According to r2SCAN+D3(BJ)-ATM, monoclinic ordered Cd₀.₅Mg₀.₅Cl₂ [C2/m, No. 12] has a harmonic average of the effective mass of holes over crystal directions of 1.510 m₀. At the LAK level, monoclinic Al₄GeO₈ [C2/m, No. 12] shows a harmonic average of the effective mass of holes over crystal directions of 4.851 m₀. According to GGA-PBEsol, half-Heusler NiTiSi has a harmonic average of the effective mass of holes over crystal directions of 1.137 m₀, a polycrystalline shear modulus in the Voigt-Reuss-Hill approximation of 100.3 GPa, a Hill Young's modulus EH of 251.7 GPa, an elastic stiffness c11 of 288.6 GPa and an elastic stiffness c12 of 111.7 GPa. At the DFT-LDA level, a 2D sheet of monoclinic GeP [C2/m, No. 12] (1 layer) shows a harmonic average of the effective mass of holes over crystal directions of 0.547 m₀. According to DFT-LDA, monoclinic ordered InTe₀.₂₅Se₀.₂₅S₀.₅ [Pm, No. 6] (remark: doubtful: the gap is so narrow that the bands may be inverted) has a harmonic average of the effective mass of holes over crystal directions of 0.198 m₀. According to r2SCAN+D4, a 2D sheet of hexagonal ordered In₀.₅Ga₀.₅S [P6₃mc, No. 186] (2 layers) (remark: doubtful) has a harmonic average of the effective mass of holes over crystal directions of 4.439 m₀. At the GGA-PBEsol level, Al5GaN6 [P31m] shows a harmonic average of the effective mass of holes over crystal directions of 0.630 m₀, a polycrystalline shear modulus in the Voigt-Reuss-Hill approximation of 116.8 GPa, a Hill Young's modulus EH of 293.4 GPa, an elastic stiffness c11 of 372.8 GPa and an elastic stiffness c12 of 135.4 GPa. According to SCAN, rhombohedral ordered Al₀.₅In₀.₅ScO₃ [R3, No. 146] has a harmonic average of the effective mass of holes over crystal directions of 1.775 m₀. According to WC, cubic ordered AlSb₀.₂₅As₀.₇₅ [P4̄3m, No. 215] has a harmonic average of the effective mass of holes over crystal directions of 0.182 m₀. According to rev-vdW-DF2, a 2D sheet of 2H-WTe₂ (4 layers) (remark: doubtful) has a harmonic average of the effective mass of holes over crystal directions of 0.419 m₀. At the PBE+D4 level, triclinic AlIn₂P₃ [P1, No. 1] shows a harmonic average of the effective mass of holes over crystal directions of 0.217 m₀. According to GLLB-SC, monoclinic ordered Hf₀.₅Zr₀.₅Se₂ [C2/m, No. 12] has a harmonic average of the effective mass of holes over crystal directions of 0.414 m₀. At the GGA-PBEsol level, a sheet of Ge2SSe [Pmc21] (2 layers) shows a harmonic average of the effective mass of holes over crystal directions of 0.431 m₀. At the LAK level, monoclinic TiSc₂SiO₇ [Cm, No. 8] (remark: doubtful) shows a harmonic average of the effective mass of holes over crystal directions of 4.746 m₀. According to PBE+D3(BJ), Bi4SeS4Te [Cm] has a harmonic average of the effective mass of holes over crystal directions of 0.233 m₀ and an excess enthalpy over a mechanical mixture of C2/m Bi₄Se₅Te and C2/m Bi₄S₅Te of 3.578 meV atom⁻¹. At the GGA-PBE level, YScInN3 [P3m1] (remark: doubtful) shows a harmonic average of the effective mass of holes over crystal directions of 0.432 m₀. According to r²SCAN, monoclinic CaCdMgO₃ [C2/m, No. 12] (remark: doubtful) has a harmonic average of the effective mass of holes over crystal directions of 3.112 m₀. At the GGA-PBE level, orthorhombic CdLi₂SiO₄ [C222₁, No. 20] (remark: doubtful) shows a harmonic average of the effective mass of holes over crystal directions of 2.735 m₀. According to DFT-LDA, a 2D sheet of ordered GeTe₀.₅Se₀.₅ has a harmonic average of the effective mass of holes over crystal directions of 0.187 m₀ and an enthalpy of mixing from the two-dimensional end members GeTe and GeSe of the same structure type of 10.29 meV atom⁻¹. At the PW91 level, Na2PtH4 [I4/mmm] (remark: doubtful) shows a harmonic average of the effective mass of holes over crystal directions of 2.515 m₀. According to GGA-PBEsol, Na3LiCr2O8 [Amm2] has a harmonic average of the effective mass of holes over crystal directions of 3.119 m₀ and an excess enthalpy over a mechanical mixture of Cmcm Na₂CrO₄ and Cmcm Li₂CrO₄ of 14.81 meV atom⁻¹. According to DFT-LDA, a 2D sheet of monoclinic HfSSe [C2/m, No. 12] (2 layers) has a harmonic average of the effective mass of holes over crystal directions of 0.177 m₀. At the r²SCAN level, monoclinic ordered InBr₀.₂₅Cl₀.₇₅ [Cm, No. 8] shows a harmonic average of the effective mass of holes over crystal directions of 0.421 m₀ and an excess enthalpy over a mechanical mixture of Cmcm InBr and Cmcm InCl of 4.241 meV atom⁻¹. According to vdW-DF-cx, a sheet of Hf2ZrS4Se2 [C2/m] (2 layers) has a harmonic average of the effective mass of holes over crystal directions of 0.213 m₀. At the DFT-LDA level, tetragonal Rb₂TeBrCl₅ [I4mm, No. 107] shows a harmonic average of the effective mass of holes over crystal directions of 1.315 m₀ and a maximum zone-centre phonon frequency ω_max of the modelled cell of 286.9 cm^-1. At the PBE+D3 level, a 2D sheet of monoclinic In₆Se₅S [Cm, No. 8] (2 layers) shows a harmonic average of the effective mass of holes over crystal directions of 2.212 m₀. According to GGA-PBEsol, orthorhombic Li₃PS₂Se₂ [Fmm2, No. 42] has a harmonic average of the effective mass of holes over crystal directions of 1.153 m₀. According to revTPSS, tetragonal MgSrSe₂ [P4/mmm, No. 123] has a harmonic average of the effective mass of holes over crystal directions of 0.347 m₀. According to GGA-PBEsol, a 2D sheet of MoW₂Te₄Se₂ has a harmonic average of the effective mass of holes over crystal directions of 0.515 m₀. According to PBE+D3, a sheet of In2SeS [P3m1] (2 layers) has a harmonic average of the effective mass of holes over crystal directions of 2.535 m₀. According to GGA-PBEsol, triclinic NbTa₅O₁₅ [P1, No. 1] (remark: doubtful) has a harmonic average of the effective mass of holes over crystal directions of 2.305 m₀. According to PBE+D3(BJ), monoclinic As₂Se₃ [P2₁/c, No. 14] has a harmonic average of the effective mass of holes over crystal directions of 0.464 m₀.